Simulation summary

| Crystal | Case | Theory | Shortest bond length from Co to Cl [Å] | Longest bond length from Co to Cl [Å] | Bond length from Co to hydroxide [Å] |
|---|---|---|---|---|---|
| aqueous [CoCl3(OH)]²⁻ | tetrahedral, quartet | B3LYP-D4/C-PCM with no outer waters | 2.338 | 2.347 | 1.940 |